| compound | space group | case | method | remark | result |
|---|---|---|---|---|---|
| dissociative electron ionisation of an isolated CrO molecule (products: Cr, O⁺, 2 e⁻) | - | - | B2GP-PLYP-D3(BJ)//ωB97X-D3(BJ) | not checked against measurements; spin-contaminated | Eth (thermochemical, 0 K) 17.61 eV |
| reaction Rh(acac)(cod)(g) + 53/4 O2(g) → Rh(s) + 13 CO2(g) + 7 H2(g) + 5/2 H2O(g) | - | acac: acetylacetonate, cod: 1,5-cyclooctadiene | ωB97M(2) with measured sublimation enthalpies | the same calculation in ωB97M-V missed its lab check | ΔH(298 K) of reaction -55.19 eV |
| Ru(acac)3 adsorbed on Mo(110), with half a layer of O in threefold hollows (2×1) | - | coverage 0.55 per nm², intact | vdW-DF2 | not checked against measurements; partly dissociated, with a bond stretched by over 18% | adsorption energy, defined as E(adsorbate/surface) − E(surface) − E(free adsorbate) -1.37 eV |
| rhodium monosilicide (RhSi) | Pnma | 0.2 at.% excess Rh | RPBE + transition-state theory with r2SCAN vibrations | the same calculation in r2SCAN missed its lab check on diffusion in compounds; a lower path may exist | activation energy for net-transport (non-tracer) diffusion of whole formula units along the b axis at 300 °C 1.28 eV; log10[Df.u. (cm² s⁻¹)] for net mass transport, not tracer diffusion, at 100 °C, ∥ b -21.7; log10[Df.u. (cm² s⁻¹)] for net mass transport, not tracer diffusion, at 300 °C, ∥ b -15.6; log10[Df.u. (cm² s⁻¹)] for net mass transport, not tracer diffusion, at 400 °C, ∥ b -14.0 |
| amorphous Al2O3 with 7.2 OH per nm² | - | reaction APTES → C9H22NO3Si* + H* (by N-H scission; APTES = (3-aminopropyl)triethoxysilane), 1.11 nm² cell | ωB97M-V//r2SCAN+rVV10 | not checked against measurements; one patch of a glass that a learned potential made; the slab has a lower form | E(adsorbed products) − E(separated reactants) -1.10 eV |
| glassy InGaZnO₄ | - | O atom (bonded to 2 In and 1 Ga; 3.98 Å from the defect) at interstitial H (charge +1; as a hydroxyl; nearest metals Ga at 2.3 Å, In at 2.7 Å, In at 2.8 Å, Ga at 2.8 Å and In at 3.0 Å) | LAK on r2SCAN geometries | such values missed their lab check; a learned potential made the glass; the sign means little, as η is near 1 | ¹⁷O QCC (C_Q) 3.51 MHz |
| diamond-cubic germanium | Fd3̄m | point defect Sb(Ge), charge +1, no free-carrier scattering, 1e20 defects/cm³ | HSE06 (partly with r2SCAN force constants) + T-matrix and Boltzmann transport | the same calculation in r2SCAN missed its lab check on dopants that give free carriers | average rate of phonon scattering by defects at 0.5 THz 0.0060 ns⁻¹; average rate of phonon scattering by defects at 1 THz 0.13 ns⁻¹; average rate of phonon scattering by defects at 1.5 THz 1.3 ns⁻¹; average rate of phonon scattering by defects at 2 THz 19 ns⁻¹; average rate of phonon scattering by defects at 3 THz 14 ns⁻¹; average rate of phonon scattering by defects at 4 THz 5.2 ns⁻¹ |
| gas-phase negative ion formation via e⁻ + SiCl₂(OH) → SiCl(OH) + Cl⁻ | - | - | CCSD(T)//ωB97X-D3(BJ) | not checked against measurements | Eth (thermochemical, 0 K) -0.87 eV |